[GGA-PBEsol] TiCoAl4 in Amm2: volume = 14.2 Å³ per atom
[HSE] Cs2SnCl2I2 in I4/mmm: volume = 43.9 Å³ per atom
[LDA] SrTl2O2 in R-3m: volume = 19.5 Å³ per atom
[r²SCAN] Zr2TiPt2Ni in P21/m: volume = 17.4 Å³ per atom